Simulation summary

Q: What does transition-state theory with Eckart tunneling on CCSD(T)//ωB97X-D3(BJ) give for the gas-phase oxidative-addition pathway from Pt(CH3)2(CO)2 + H2O to PtH(CH3)2(OH)(CO)2 (remark: the same calculation in ωB97M-V missed its lab check on rates; may be far slower at low pressure; its basis overbinds saddles with such heavy atoms, so the barrier is probably too low)?
A: The common logarithm of the high-pressure limiting rate coefficient in cm³ molecule⁻¹ s⁻¹ at 100 °C is -52.5, the common logarithm of the high-pressure limiting rate coefficient in cm³ molecule⁻¹ s⁻¹ at 200 °C is -44.4, the common logarithm of the high-pressure limiting rate coefficient in cm³ molecule⁻¹ s⁻¹ at 300 °C is -39.0 and the common logarithm of the high-pressure limiting rate coefficient in cm³ molecule⁻¹ s⁻¹ at 400 °C is -35.1.

Q: What does LAK on r2SCAN geometries give for an O atom (neighbours In at 2.05 Å (which has 3 O), In at 2.10 Å (6 O), In at 2.19 Å (6 O); 3.58 Å from the defect) at an O vacancy with one H 2.7 Å away (charge 0; as H on metal; the missing O was bonded to 2 In and 2 Zn; the metals nearest to the vacant site are In at 2.0 Å, Zn at 2.0 Å, In at 2.2 Å, Zn at 2.7 Å and Ga at 3.6 Å) in amorphous In-Ga-Zn oxide (In:Ga:Zn = 5:1:6) (remark: a learned potential made the glass; this form is never the stable one in HSE06)?
A: The s-orbital spin population in the atom's PAW sphere is 0.004 electrons and the p-electron spin moment of the atom within its PAW sphere is 0.069 electrons.

Task: estimate the rev-vdW-DF2 result for the surface reaction CHN(CH)CHCHN_ads → CHN(C)CHCHN_ads + H_ads on CoSi2(110), Co/Si termination (remark: not checked against measurements; the surface itself rearranges).
Answer: surface reaction energy ΔE, each adsorbate in its own cell 0.21 eV

Task: estimate the r2SCAN+rVV10//rev-vdW-DF2 result for the reaction Ru(Me-amd)2(CO)2* → Ru(Me-amd)(CO)2* + Me-amd* on Ru(10-15) precovered with 5.9 Si per nm² (1.69 nm² cell, Me-amd: N,N'-dimethylacetamidinate) (remark: the same calculation in rev-vdW-DF2 missed its lab check on clean surfaces' barriers).
Answer: transition-state energy relative to the gas-phase reactant -3.53 eV and ΔΔE_TS (covered − clean, each vs. gas phase) 2.80 eV

Task: estimate the DD-PBE0 on HSE06 geometries result for Zr_Hf–Nb_Hf in monoclinic HfO2 in #14 (charge 0, spin 1/2, about C1 symmetry, nucleus: Hf with 7 O at 2.05 to 2.24 Å, 3.39 Å from the atom with the most spin) (remark: hardly checked against measurements for such a metal; the isotropic part lacks core polarization).
Answer: Hf-177 isotropic HFCC 6.00 MHz and dipolar ¹⁷⁷Hf hyperfine coupling constant T (A∥ = a_iso + 2T) 0.50 MHz

Q: What does HSE06 on r2SCAN geometries give for a Zn atom (bonded to 4 O and 1 H; to 4 O without the defect; 1.97 Å from the defect) at an O vacancy holding one H (charge +1; as H on metal; the missing O was bonded to 4 Zn; nearest metals Zn at 1.9 Å, Zn at 2.0 Å, Zn at 2.0 Å, Zn at 3.0 Å and Zn at 3.5 Å) in amorphous In-Zn oxide (In:Zn = 1:3) (remark: such values missed their lab check; a learned potential made the glass)?
A: The QCC C_Q for Zn-67 is 10.8 MHz.

Task: estimate the HSE06 hybrid DFT result for N_i–Y_Al in wurtzite AlN (charge 0, spin 1/2, about Cs symmetry, nucleus: Y with 6 N at 2.16 to 2.86 Å, part of the defect, 2.28 Å from the atom with the most spin) (remark: the isotropic part lacks core polarization).
Answer: ⁸⁹Y principal hyperfine coupling constant (smallest in magnitude) -4.14 MHz, intermediate-magnitude principal component of A(⁸⁹Y) 14.8 MHz and largest-magnitude principal value of the ⁸⁹Y hyperfine tensor 16.3 MHz

Q: What does optB88-vdW//rev-vdW-DF2 give for the reaction Ir(cod)* + O* → Ir(cyclo[CCH2CH2CHCHCH2CH2CH])* + OH* on Ir(100) (cod: 1,5-cyclooctadiene) (remark: this method puts whole depositions too far uphill)?
A: The surface reaction energy ΔE, each adsorbate in its own cell is -0.08 eV.

Q: What does transition-state theory on r2SCAN+rVV10 give for a lone Ni ad-atom on Ag(110) (remark: this method missed its lab check on barriers; the adatom is metastable, as it's lower once it enters or rearranges the surface)?
A: The hop frequency per pathway in the second easiest direction at 25 °C is 7.1e-10 s⁻¹, the hop frequency per pathway in the second easiest direction at 100 °C is 1.6e-05 s⁻¹, the hop frequency per pathway in the second easiest direction at 250 °C is 1.5 s⁻¹ and the hop frequency per pathway in the second easiest direction at 400 °C is 840 s⁻¹.

Q: What does rev-vdW-DF2 give for SiH2I2/NbSi2(10-12) (Si-terminated, Si precoverage 13.7 nm⁻²) (A = 1.53 nm²) (remark: this method missed its lab check on clean surfaces; an adsorbate has partly split; an adsorbed state may be short-lived; it may split as it lands; the layer has a lower arrangement that the search missed; it binds differently on the clean surface)?
A: The change in E_ads with respect to the pristine surface (positive = less strongly bound) is 0.91 eV.

Q: What does HISS + transition-state theory with a kT/h prefactor give for a threefold-coordinated Si atom with one dangling bond and three O neighbours, near the interface between SiO2 and Si0.5Ge0.5(001) strained to the Si lattice (3.6 Å into the amorphous SiO2 from interface 2, total charge 0, reaction: Si-H + H2O → Si-OH + H2) (remark: one path at one site in one model; an end point may not be fully relaxed; the products have a lower arrangement; not checked against measurements)?
A: The log10 of the reverse-reaction rate per second with zero-point vibrational energy correction, 125 °C is -14.0 and the log10 of the reverse-reaction rate per second with zero-point vibrational energy correction, 400 °C is -2.8.

Task: estimate the B3LYP-D4/C-PCM result for aqueous-phase H2SO5 oxidation of the Ge-H bond in the Ge(GeH3)3-H cluster model of Ge (3 additional explicit water molecules, 1 M preassociated etchant, single-step oxidation) (remark: this method missed its lab check; B3LYP-D4 and ωB97M-V disagree, so the saddle may be misplaced; ωB97M-V's barriers for Ge and SiGe are far above those from measured etch rates).
Answer: rise in G at 25 °C evaluated between the same two points as the ωB97M-V barrier 79.1 kJ mol⁻¹